First-principles data

According to HSE06, interstitial H (H_i) in cubic boron monoarsenide (spin state with total moment 1 μB for defect charge 0 and 0 μB for defect charge -1, metastable form of the defect at charge -1) (remark: such values missed their lab check) has a Franck–Condon shift d_FC in charge state 0, from the geometry of charge state -1 of 0.19 eV, a S_HR in charge state 0, from the geometry of charge state -1 of 8.5, an effective vibrational energy ħΩ of the charge 0 state along the 0/-1 configuration coordinate of 22 meV, a Franck–Condon shift d_FC in charge state -1, from the geometry of charge state 0 of 0.14 eV, a S_HR in charge state -1, from the geometry of charge state 0 of 7.6 and an effective vibrational energy ħΩ of the charge -1 state along the 0/-1 configuration coordinate of 19 meV.
At the r2SCAN level, P substituting for O (PO) in zinc(II) oxide (spin-polarized, total moment 1 μB at charge state 0 and 0 μB at charge state -1) (remark: such values missed their lab check) shows a Franck–Condon shift d_FC in charge state 0, from the geometry of charge state -1 of 0.50 eV, a S_HR in charge state 0, from the geometry of charge state -1 of 17, an effective vibrational energy ħΩ of the charge 0 state along the 0/-1 configuration coordinate of 21 meV, a Franck–Condon shift d_FC in charge state -1, from the geometry of charge state 0 of 0.52 eV, a S_HR in charge state -1, from the geometry of charge state 0 of 17 and an effective vibrational energy ħΩ of the charge -1 state along the 0/-1 configuration coordinate of 22 meV.
According to DD-r2SCAN, Sc substituting for Hf (ScHf) in hafnium zirconate (No. 7) (spin-polarized, total moment 2 μB at charge state +1 and 1 μB at charge state 0) (remark: the same atoms are lower as another defect; from an extrapolated curve; such values missed their lab check) has a Franck–Condon shift d_FC in charge state +1, from the geometry of charge state 0 of 1.19 eV and a S_HR in charge state +1, from the geometry of charge state 0 of 30.
According to HISS, Sb substituting for Y (SbY) in cubic yttrium(III) oxide (Y site, CN = 6 (O), d_avg = 2.28 Å, M = 0 μB (q = -2), 1 μB (q = -3)) (remark: it has rearranged away from the named sites; one charge is never the lowest (negative U); from an extrapolated curve; such values missed their lab check) has a Franck–Condon shift d_FC in charge state -3, from the geometry of charge state -2 of 2.00 eV.
At the HISS level, the Sr-vacancy pair (SrHf–VO) in monoclinic hafnium dioxide (No. 14) (O site in a shell of 3 Hf, mean radius 2.08 Å, charge states +2 and +1 with net moments of 0 μB and 1 μB respectively, the +1 state being metastable) (remark: one charge is never the lowest (negative U); such values missed their lab check) shows a Franck–Condon shift d_FC in charge state +2, from the geometry of charge state +1 of 1.39 eV, a S_HR in charge state +2, from the geometry of charge state +1 of 45, an effective vibrational energy ħΩ of the charge +2 state along the +2/+1 configuration coordinate of 27 meV, a Franck–Condon shift d_FC in charge state +1, from the geometry of charge state +2 of 1.42 eV, a S_HR in charge state +1, from the geometry of charge state +2 of 43 and an effective vibrational energy ħΩ of the charge +1 state along the +2/+1 configuration coordinate of 29 meV.
According to r2SCAN, Au on Cd's site in zinc-blende CdTe (F-43m) (net spin 1 μB at charge 0 and 0 μB at charge -1) (remark: such values missed their lab check) has a Franck–Condon shift d_FC in charge state 0, from the geometry of charge state -1 of 0.09 eV, a S_HR in charge state 0, from the geometry of charge state -1 of 9.7, an effective vibrational energy ħΩ of the charge 0 state along the 0/-1 configuration coordinate of 6 meV, a Franck–Condon shift d_FC in charge state -1, from the geometry of charge state 0 of 0.10 eV, a S_HR in charge state -1, from the geometry of charge state 0 of 11 and an effective vibrational energy ħΩ of the charge -1 state along the 0/-1 configuration coordinate of 7 meV.
According to r2SCAN, Li on Zn's site next to N on O's site in InGaZnO4 (P2/m) (with its cations ordered, on the O site with 2 Ga + 2 Zn neighbours at a mean 2.03 Å, net spin 2 μB at charge +2 and 1 μB at charge +1, in a metastable form at charge +2) (remark: one charge is never the lowest (negative U); one charge would lose its carrier to a band; from an extrapolated curve; such values missed their lab check) has a Franck–Condon shift d_FC in charge state +2, from the geometry of charge state +1 of 0.99 eV and a S_HR in charge state +2, from the geometry of charge state +1 of 43.
According to HISS, Rh substituting for In (RhIn) in bixbyite indium sesquioxide (No. 206) (In site, CN = 6 (O), d_avg = 2.18 Å, M = 2 μB (q = +2), 1 μB (q = +1)) (remark: such values missed their lab check) has a Franck–Condon shift d_FC in charge state +2, from the geometry of charge state +1 of 0.82 eV, a S_HR in charge state +2, from the geometry of charge state +1 of 20, an effective vibrational energy ħΩ of the charge +2 state along the +2/+1 configuration coordinate of 36 meV, a Franck–Condon shift d_FC in charge state +1, from the geometry of charge state +2 of 1.01 eV, a S_HR in charge state +1, from the geometry of charge state +2 of 24 and an effective vibrational energy ħΩ of the charge +1 state along the +2/+1 configuration coordinate of 37 meV.
According to HISS, N substituting for O (NO) in tetragonal germanium oxide (spin state with total moment 0 μB for defect charge +5 and 1 μB for defect charge +4, metastable form of the defect at charge +5) (remark: it has rearranged away from the named sites; the same atoms are lower as another defect; an unsure charge correction; such values missed their lab check) has a Franck–Condon shift d_FC in charge state +5, from the geometry of charge state +4 of 1.77 eV, a S_HR in charge state +5, from the geometry of charge state +4 of 39, an effective vibrational energy ħΩ of the charge +5 state along the +5/+4 configuration coordinate of 41 meV, a Franck–Condon shift d_FC in charge state +4, from the geometry of charge state +5 of 1.80 eV, a S_HR in charge state +4, from the geometry of charge state +5 of 38 and an effective vibrational energy ħΩ of the charge +4 state along the +5/+4 configuration coordinate of 43 meV.
According to HISS, a germanium divacancy (VGe–VGe) in zinc-blende GeSi (atomically ordered alloy, net magnetization 1 μB/cell (q = -1), 0 μB/cell (q = -2)) (remark: the same atoms are lower as another defect; such values missed their lab check) has a Franck–Condon shift d_FC in charge state -1, from the geometry of charge state -2 of 0.20 eV, a S_HR in charge state -1, from the geometry of charge state -2 of 14, an effective vibrational energy ħΩ of the charge -1 state along the -1/-2 configuration coordinate of 14 meV, a Franck–Condon shift d_FC in charge state -2, from the geometry of charge state -1 of 0.31 eV, a S_HR in charge state -2, from the geometry of charge state -1 of 19 and an effective vibrational energy ħΩ of the charge -2 state along the -1/-2 configuration coordinate of 16 meV.
According to HSE06, F substituting for O (FO) in zirconium orthosilicate (No. 141) (spin state with total moment 1 μB for defect charge 0 and 0 μB for defect charge -1, metastable form of the defect at charge 0) (remark: one charge is never the lowest (negative U); such values missed their lab check) has a Franck–Condon shift d_FC in charge state 0, from the geometry of charge state -1 of 1.79 eV, a S_HR in charge state 0, from the geometry of charge state -1 of 36, an effective vibrational energy ħΩ of the charge 0 state along the 0/-1 configuration coordinate of 46 meV, a Franck–Condon shift d_FC in charge state -1, from the geometry of charge state 0 of 1.70 eV, a S_HR in charge state -1, from the geometry of charge state 0 of 27 and an effective vibrational energy ħΩ of the charge -1 state along the 0/-1 configuration coordinate of 59 meV.
At the DD-r2SCAN level, F substituting for O (FO) in θ-aluminium oxide (O site in a shell of 3 Al, mean radius 1.79 Å, charge states +1 and 0 with net moments of 0 μB and 1 μB respectively, the +1 state being metastable) (remark: one charge is never the lowest (negative U); from an extrapolated curve; such values missed their lab check) shows a Franck–Condon shift d_FC in charge state 0, from the geometry of charge state +1 of 2.91 eV and a S_HR in charge state 0, from the geometry of charge state +1 of 48.
At the HISS level, Sb on Si's site next to interstitial C in diamond cubic Si (Fd-3m) (net spin 1 μB at charge 0 and 0 μB at charge -1) (remark: such values missed their lab check) shows a Franck–Condon shift d_FC in charge state 0, from the geometry of charge state -1 of 0.26 eV, a S_HR in charge state 0, from the geometry of charge state -1 of 20, an effective vibrational energy ħΩ of the charge 0 state along the 0/-1 configuration coordinate of 13 meV, a Franck–Condon shift d_FC in charge state -1, from the geometry of charge state 0 of 0.20 eV, a S_HR in charge state -1, from the geometry of charge state 0 of 14 and an effective vibrational energy ħΩ of the charge -1 state along the 0/-1 configuration coordinate of 15 meV.
At the HSE06 level, F substituting for O (FO) in bromellite (beryllia) (spin-polarized, total moment 0 μB at charge state -1 and 1 μB at charge state -2) (remark: one charge is never the lowest (negative U); from an extrapolated curve; such values missed their lab check) shows a Franck–Condon shift d_FC in charge state -2, from the geometry of charge state -1 of 1.66 eV and a S_HR in charge state -2, from the geometry of charge state -1 of 23.
According to HSE06, a Zn vacancy (VZn) in zinc(II) selenide (spin-polarized, total moment 1 μB at charge state -1 and 0 μB at charge state -2) (remark: from an extrapolated curve; such values missed their lab check) has a Franck–Condon shift d_FC in charge state -1, from the geometry of charge state -2 of 0.21 eV and a S_HR in charge state -1, from the geometry of charge state -2 of 16.
At the DD-r2SCAN level, Cl on O's site in monoclinic ZrO2 (P21/c) (on the O site with 3 Zr neighbours at a mean 2.09 Å, net spin 0 μB at charge +3 and 1 μB at charge +2, in a metastable form at charge +2) (remark: it has rearranged away from the named sites; the same atoms are lower as another defect; one charge is never the lowest (negative U); from an extrapolated curve; such values missed their lab check) shows a Franck–Condon shift d_FC in charge state +3, from the geometry of charge state +2 of 2.38 eV.
According to HISS, Hg substituting for Mg (HgMg) in magnesia (spin-polarized, total moment 0 μB at charge state 0 and 1 μB at charge state -1) (remark: such values missed their lab check) has a Franck–Condon shift d_FC in charge state 0, from the geometry of charge state -1 of 1.40 eV, a S_HR in charge state 0, from the geometry of charge state -1 of 18, an effective vibrational energy ħΩ of the charge 0 state along the 0/-1 configuration coordinate of 73 meV, a Franck–Condon shift d_FC in charge state -1, from the geometry of charge state 0 of 1.32 eV, a S_HR in charge state -1, from the geometry of charge state 0 of 18 and an effective vibrational energy ħΩ of the charge -1 state along the 0/-1 configuration coordinate of 71 meV.
According to r2SCAN, Si substituting for La (SiLa) in hexagonal lanthanum(III) oxide (No. 164) (spin state with total moment 1 μB for defect charge 0 and 0 μB for defect charge -1, metastable form of the defect at charge -1) (remark: one charge is never the lowest (negative U); depends on the cell's size; such values missed their lab check) has a Franck–Condon shift d_FC in charge state 0, from the geometry of charge state -1 of 0.62 eV, a S_HR in charge state 0, from the geometry of charge state -1 of 18, an effective vibrational energy ħΩ of the charge 0 state along the 0/-1 configuration coordinate of 24 meV and an effective vibrational energy ħΩ of the charge -1 state along the 0/-1 configuration coordinate of 22 meV.
At the r2SCAN level, Re on Ti's site in rutile TiO2 (P42/mnm) (net spin 2 μB at charge +1 and 3 μB at charge 0, in a metastable form at charge +1) (remark: depends on the cell's size; such values missed their lab check) shows a Franck–Condon shift d_FC in charge state +1, from the geometry of charge state 0 of 0.63 eV, a S_HR in charge state +1, from the geometry of charge state 0 of 12, an effective vibrational energy ħΩ of the charge +1 state along the +1/0 configuration coordinate of 40 meV, a Franck–Condon shift d_FC in charge state 0, from the geometry of charge state +1 of 0.58 eV, a S_HR in charge state 0, from the geometry of charge state +1 of 11 and an effective vibrational energy ħΩ of the charge 0 state along the +1/0 configuration coordinate of 37 meV.
At the HSE06 level, the As-C pair (AsSi–CO) in α-quartz silicon dioxide (No. 154) (spin-polarized, total moment 1 μB at charge state 0 and 0 μB at charge state -1) (remark: it has rearranged away from the named sites; such values missed their lab check) shows a Franck–Condon shift d_FC in charge state 0, from the geometry of charge state -1 of 1.22 eV, a S_HR in charge state 0, from the geometry of charge state -1 of 28, an effective vibrational energy ħΩ of the charge 0 state along the 0/-1 configuration coordinate of 34 meV, a Franck–Condon shift d_FC in charge state -1, from the geometry of charge state 0 of 1.23 eV, a S_HR in charge state -1, from the geometry of charge state 0 of 27 and an effective vibrational energy ħΩ of the charge -1 state along the 0/-1 configuration coordinate of 36 meV.
According to HSE06, Be on Ga's site next to a vacancy of Ga in wurtzite GaN (P63mc) (net spin 3 μB at charge -1 and 2 μB at charge -2, in a metastable form at charge -2) (remark: the spin is unsure; such values missed their lab check) has a Franck–Condon shift d_FC in charge state -1, from the geometry of charge state -2 of 0.50 eV, a S_HR in charge state -1, from the geometry of charge state -2 of 12, an effective vibrational energy ħΩ of the charge -1 state along the -1/-2 configuration coordinate of 34 meV, a Franck–Condon shift d_FC in charge state -2, from the geometry of charge state -1 of 0.50 eV, a S_HR in charge state -2, from the geometry of charge state -1 of 11 and an effective vibrational energy ħΩ of the charge -2 state along the -1/-2 configuration coordinate of 36 meV.
According to HSE06, Be on Al's site next to a vacancy of N in wurtzite AlN (P63mc) (net spin 0 μB at charge +2 and 1 μB at charge +1) (remark: such values missed their lab check) has a Franck–Condon shift d_FC in charge state +2, from the geometry of charge state +1 of 1.27 eV, a S_HR in charge state +2, from the geometry of charge state +1 of 35, an effective vibrational energy ħΩ of the charge +2 state along the +2/+1 configuration coordinate of 33 meV, a Franck–Condon shift d_FC in charge state +1, from the geometry of charge state +2 of 1.34 eV, a S_HR in charge state +1, from the geometry of charge state +2 of 34 and an effective vibrational energy ħΩ of the charge +1 state along the +2/+1 configuration coordinate of 35 meV.
According to HSE06, P on Si's site next to P on Si's site in beta-Si3N4 (P63/m) (net spin 0 μB at charge +2 and 1 μB at charge +1) (remark: one charge is never the lowest (negative U); the pair isn't bound at some charges; such values missed their lab check) has a Franck–Condon shift d_FC in charge state +2, from the geometry of charge state +1 of 2.06 eV, a S_HR in charge state +2, from the geometry of charge state +1 of 31, an effective vibrational energy ħΩ of the charge +2 state along the +2/+1 configuration coordinate of 62 meV, a Franck–Condon shift d_FC in charge state +1, from the geometry of charge state +2 of 1.10 eV, a S_HR in charge state +1, from the geometry of charge state +2 of 21 and an effective vibrational energy ħΩ of the charge +1 state along the +2/+1 configuration coordinate of 47 meV.
According to HSE06, P on C's site next to interstitial C in 4H-SiC (P63mc) (on the hexagonal site of C, net spin 1 μB at charge 0 and 0 μB at charge -1) (remark: such values missed their lab check) has a Franck–Condon shift d_FC in charge state 0, from the geometry of charge state -1 of 0.42 eV, a S_HR in charge state 0, from the geometry of charge state -1 of 6.9, an effective vibrational energy ħΩ of the charge 0 state along the 0/-1 configuration coordinate of 54 meV, a Franck–Condon shift d_FC in charge state -1, from the geometry of charge state 0 of 0.37 eV, a S_HR in charge state -1, from the geometry of charge state 0 of 5.9 and an effective vibrational energy ħΩ of the charge -1 state along the 0/-1 configuration coordinate of 55 meV.